First-principles data

We ran r2SCAN on r2SCAN+rVV10 geometries on an F atom (bonded to Si of the surface) of reacted MoF6 (split into F5Mo (on N) and F (on Si)) on non-crystalline Si3N4 functionalized with NH2 at 4.3 groups/nm² and NH at 4.3 groups/nm² (adsorbed at an areal density of 0.86/nm²) (remark: one small patch, and a learned potential made the glass; the surface is metastable, as it has a lower form; other products may be lower) and found that its ground-state Bader charge of F is -0.85 e, its Bader charge of F with the core hole (hole charge included) is -0.03 e and its Bader electron gain ΔN of the adsorbate in response to core ionization (overestimates the transferred charge) is 0.02.